Computed values

formula; symmetry; method; result
La5Ir6In11; Cmmm, no. 65; DFT (r2SCAN); "average atomic basin volume of lanthanum from Bader analysis 22.6 Å3; average atomic basin volume of iridium from Bader analysis 25.0 Å3; average atomic basin volume of indium from Bader analysis 22.5 Å3"
Y5NiIn2; Pbam, no. 55; DFT (r2SCAN); "average atomic basin volume of yttrium from Bader analysis 19.5 Å3; average atomic basin volume of nickel from Bader analysis 34.1 Å3; average atomic basin volume of indium from Bader analysis 41.5 Å3"
C32H36N2; P-1, no. 2; r²SCAN+rVV10; "average atomic basin volume of carbon from Bader analysis 9.9 Å3; average atomic basin volume of hydrogen from Bader analysis 6.8 Å3; average atomic basin volume of nitrogen from Bader analysis 10.9 Å3"
FeCu3Al6; P3m1; DFT (r2SCAN); "average atomic basin volume of iron from Bader analysis 25.4 Å3; average atomic basin volume of copper from Bader analysis 21.5 Å3; average atomic basin volume of aluminum from Bader analysis 8.9 Å3"
Cs2NaMnF6; I4/mmm, no. 139; r²SCAN+U; "average atomic basin volume of cesium from Bader analysis 30.7 Å3; average atomic basin volume of sodium from Bader analysis 8.8 Å3; average atomic basin volume of manganese from Bader analysis 7.6 Å3; average atomic basin volume of fluorine from Bader analysis 14.7 Å3"
Ti4SnC2P; P-6m2, no. 187; DFT (r2SCAN); "average atomic basin volume of titanium from Bader analysis 9.3 Å3; average atomic basin volume of tin from Bader analysis 26.2 Å3; average atomic basin volume of carbon from Bader analysis 13.8 Å3; average atomic basin volume of phosphorus from Bader analysis 19.3 Å3"
Sc4AgGa2Al; R-3m; DFT (r2SCAN); "average atomic basin volume of scandium from Bader analysis 12.3 Å3; average atomic basin volume of silver from Bader analysis 25.9 Å3; average atomic basin volume of gallium from Bader analysis 26.1 Å3; average atomic basin volume of aluminum from Bader analysis 26.4 Å3"
6H-perovskite Ba4Sb2O9; P63/mmc, no. 194; DFT (r2SCAN); "average atomic basin volume of barium from Bader analysis 25.6 Å3; average atomic basin volume of antimony from Bader analysis 9.2 Å3; average atomic basin volume of oxygen from Bader analysis 16.0 Å3"
Cu3Mn4ThO12; Im-3; r²SCAN+U; "average atomic basin volume of copper from Bader analysis 9.8 Å3; average atomic basin volume of manganese from Bader analysis 7.0 Å3; average atomic basin volume of thorium from Bader analysis 15.3 Å3; average atomic basin volume of oxygen from Bader analysis 10.6 Å3"
Hf2CuBi; P21/m; DFT (r2SCAN); "average atomic basin volume of hafnium from Bader analysis 16.8 Å3; average atomic basin volume of copper from Bader analysis 19.0 Å3; average atomic basin volume of bismuth from Bader analysis 30.1 Å3"
KEuSiS4; P21; DFT (r2SCAN); "average atomic basin volume of potassium from Bader analysis 22.4 Å3; average atomic basin volume of europium from Bader analysis 18.1 Å3; average atomic basin volume of silicon from Bader analysis 5.4 Å3; average atomic basin volume of sulfur from Bader analysis 33.6 Å3"
CsCuNpTe3; Cmcm, no. 63; r²SCAN+rVV10; "average atomic basin volume of cesium from Bader analysis 38.3 Å3; average atomic basin volume of copper from Bader analysis 16.5 Å3; average atomic basin volume of neptunium from Bader analysis 21.7 Å3; average atomic basin volume of tellurium from Bader analysis 43.5 Å3"
CaIr2Al9; P6/mmm, no. 191; DFT (r2SCAN); "average atomic basin volume of calcium from Bader analysis 16.9 Å3; average atomic basin volume of iridium from Bader analysis 42.4 Å3; average atomic basin volume of aluminum from Bader analysis 13.7 Å3"
SrZn3Ti4O12; Im-3; DFT (r2SCAN); "average atomic basin volume of strontium from Bader analysis 13.9 Å3; average atomic basin volume of zinc from Bader analysis 9.5 Å3; average atomic basin volume of titanium from Bader analysis 6.8 Å3; average atomic basin volume of oxygen from Bader analysis 11.6 Å3"
C2H16N2Na4O16P4Zn; P-1, no. 2; r²SCAN+rVV10; "average atomic basin volume of sodium from Bader analysis 8.6 Å3; average atomic basin volume of zinc from Bader analysis 8.8 Å3; average atomic basin volume of carbon from Bader analysis 10.1 Å3; average atomic basin volume of phosphorus from Bader analysis 3.4 Å3; average atomic basin volume of oxygen from Bader analysis 16.9 Å3; average atomic basin volume of nitrogen from Bader analysis 11.9 Å3"
Ba7SbS5; Cmcm, no. 63; r²SCAN+rVV10; "average atomic basin volume of barium from Bader analysis 30.2 Å3; average atomic basin volume of antimony from Bader analysis 59.3 Å3; average atomic basin volume of sulfur from Bader analysis 37.6 Å3"
Sr2Ca6Rh; Fm-3m, no. 225; DFT (r2SCAN); "average atomic basin volume of strontium from Bader analysis 36.3 Å3; average atomic basin volume of calcium from Bader analysis 38.1 Å3; average atomic basin volume of rhodium from Bader analysis 70.0 Å3"
BaPd2Al9; P6/mmm, no. 191; DFT (r2SCAN); "average atomic basin volume of barium from Bader analysis 28.0 Å3; average atomic basin volume of palladium from Bader analysis 36.1 Å3; average atomic basin volume of aluminum from Bader analysis 14.8 Å3"
Ni6CuAl5; Immm, no. 71; DFT (r2SCAN); "average atomic basin volume of nickel from Bader analysis 16.5 Å3; average atomic basin volume of copper from Bader analysis 11.7 Å3; average atomic basin volume of aluminum from Bader analysis 5.6 Å3"
Pd5SnSi; P4/mmm, no. 123; DFT (r2SCAN); "average atomic basin volume of palladium from Bader analysis 16.7 Å3; average atomic basin volume of tin from Bader analysis 15.8 Å3; average atomic basin volume of silicon from Bader analysis 10.1 Å3"
LiHgPO4; P-421m; DFT (r2SCAN); "average atomic basin volume of lithium from Bader analysis 3.1 Å3; average atomic basin volume of mercury from Bader analysis 19.5 Å3; average atomic basin volume of phosphorus from Bader analysis 2.8 Å3; average atomic basin volume of oxygen from Bader analysis 15.1 Å3"
Na3ScCr2S6; C2/m, no. 12; DFT (r2SCAN); "average atomic basin volume of sodium from Bader analysis 8.9 Å3; average atomic basin volume of scandium from Bader analysis 9.9 Å3; average atomic basin volume of chromium from Bader analysis 9.9 Å3; average atomic basin volume of sulfur from Bader analysis 27.7 Å3"
Rb8O3I2; C2/m, no. 12; r²SCAN+rVV10; "average atomic basin volume of rubidium from Bader analysis 30.4 Å3; average atomic basin volume of oxygen from Bader analysis 22.6 Å3; average atomic basin volume of iodine from Bader analysis 63.8 Å3"
Hf6Zr3O; Cmc21, no. 36; DFT (r2SCAN); "average atomic basin volume of hafnium from Bader analysis 23.1 Å3; average atomic basin volume of zirconium from Bader analysis 19.4 Å3; average atomic basin volume of oxygen from Bader analysis 10.1 Å3"
Ag3NpI8; R-3m, no. 166; r²SCAN+rVV10; "average atomic basin volume of silver from Bader analysis 20.2 Å3; average atomic basin volume of neptunium from Bader analysis 21.2 Å3; average atomic basin volume of iodine from Bader analysis 42.9 Å3"
Mn2PaO6; I4/mmm; r²SCAN+U; "average atomic basin volume of manganese from Bader analysis 6.9 Å3; average atomic basin volume of protactinium from Bader analysis 14.9 Å3; average atomic basin volume of oxygen from Bader analysis 11.3 Å3"
PbPaUS6; P-31c, no. 163; r²SCAN+rVV10; "average atomic basin volume of lead from Bader analysis 25.3 Å3; average atomic basin volume of protactinium from Bader analysis 18.8 Å3; average atomic basin volume of uranium from Bader analysis 18.4 Å3; average atomic basin volume of sulfur from Bader analysis 30.6 Å3"
Ba2Sr2Pt3; C2/m, no. 12; DFT (r2SCAN); "average atomic basin volume of barium from Bader analysis 28.2 Å3; average atomic basin volume of strontium from Bader analysis 23.0 Å3; average atomic basin volume of platinum from Bader analysis 39.7 Å3"
FeCoRhGa; F-43m, no. 216; DFT (r2SCAN); "average atomic basin volume of iron from Bader analysis 10.4 Å3; average atomic basin volume of cobalt from Bader analysis 11.8 Å3; average atomic basin volume of rhodium from Bader analysis 16.7 Å3; average atomic basin volume of gallium from Bader analysis 11.5 Å3"
Sr2N; P-3m1; r²SCAN+rVV10; "average atomic basin volume of strontium from Bader analysis 32.9 Å3; average atomic basin volume of nitrogen from Bader analysis 22.3 Å3"
LaScZn17; R3m, no. 160; DFT (r2SCAN); "average atomic basin volume of lanthanum from Bader analysis 21.6 Å3; average atomic basin volume of scandium from Bader analysis 13.3 Å3; average atomic basin volume of zinc from Bader analysis 15.4 Å3"
Tl2CdUS4; P2/m; r²SCAN+rVV10; "average atomic basin volume of thallium from Bader analysis 28.9 Å3; average atomic basin volume of cadmium from Bader analysis 17.1 Å3; average atomic basin volume of uranium from Bader analysis 19.5 Å3; average atomic basin volume of sulfur from Bader analysis 26.9 Å3"